a learned potential, harmonic, on a structure that the potential relaxed and DFT didn't predicts that WO3 (P6mm) has a frequency of the softest zone-centre optic mode with a machine-learning interatomic potential (negative when imaginary) of -138 cm⁻¹, a lowest cell-doubling zone-boundary phonon frequency (MLIP, imaginary modes shown as negative) of -107 cm⁻¹, a frequency of the most unstable phonon mode with a machine-learned interatomic potential (negative, or 0 if all modes are stable) of -138 cm⁻¹ and an upper limit of the phonon spectrum predicted by an ML potential of 1063 cm⁻¹.